DFT results

DD-RSH-CAM gives interstitial Mg (Mg_i) in stibnite Sb2S3 (Pnma) a shortest Mg–S separation, defect charge +2 of 2.35 Å and a shortest Mg–S separation, defect charge 0 of 2.35 Å.
r2SCAN+rVV10 gives interstitial Mg (Mg_i) in ordered GeSe0.25S0.75 (P-1) (alloy with ordered site occupancies) (remark: the guest may have taken a host atom's site) a shortest Mg–S separation, defect charge 0 of 2.44 Å.